PET-OMat-S (machine-learned potential) predicts that La₂Zn₂AsP (space group No. 12) has a bulk modulus B0 of 72 GPa.

r2SCAN predicts that Sc₃As₂S (space group No. 71) has a first-shell Sc bond distance (max.) of 2.697 Å.

r²SCAN+rVV10+SOC gives ordered Sn₀.₆Si₀.₃Ge₀.₁ (space group No. 160) an average volume per atom of 28.7 Å³ per atom.

optB88-vdW predicts that ordered MgSe₀.₄Te₀.₆ (space group No. 119) (-1.6% uniaxial strain along [001]) has a theoretical E_gap of 2.22 eV.

PBE0 gives In5AlP4Sb2 (space group P3m1) (-1.5% uniaxial strain along [1-100]) (remark: doubtful) a theoretical Eg (direct) of 0.390 eV.

PBEsol predicts that Y₃AlO (space group No. 221) has an average volume per atom of 20.4 Å³ per atom.

PBEsol gives Mg2Sc3AlO8 (space group R-3m) an electron band mass of 1.01 m₀.

SevenNet-l3i5 (machine-learned potential) gives Ca₃Al₂GaSi₂NbO₁₄ (space group No. 5) an average volume per atom of 12.5 Å³ per atom.

HSE06 predicts that In2S2Te (space group Cc) has an average volume per atom of 31.6 Å³ per atom.

PET-OMAD-S (machine-learned potential) gives NbAu (space group No. 11) an average volume per atom of 17.2 Å³ per atom.

PET-OMat-S (machine-learned potential) gives Ni₂HfAs₂ (space group No. 164) a C44 of 3.58 GPa and a Poisson's ratio (Voigt–Reuss–Hill average) of 0.439.

LDA gives B2NP (space group Pmc21) (+1.2% biaxial strain in the (001) plane) an average volume per atom of 8.6 Å³ per atom.

HSE06 gives W₅NbAl₂ (space group No. 115) an average volume per atom of 15.5 Å³ per atom.

HSE12s gives ZrTaSi (space group No. 189) (on the lattice of ZrMoSi) a theoretical E_gap of 0.00 eV.

r2SCAN predicts that RbLiCdO₂ (space group No. 156) has a unit-cell edge length a of 3.538 Å, a cell parameter along the c axis of 7.152 Å, a ρ of 5.072 g/cm^3, an average nearest-neighbor distance of 2.277 Å and an average distance between Rb and its 9 nearest neighbours of 2.957 Å.

SevenNet-0 (machine-learned potential) predicts that HfNbWC₂ (space group No. 160) has a bulk modulus B0 of 287 GPa.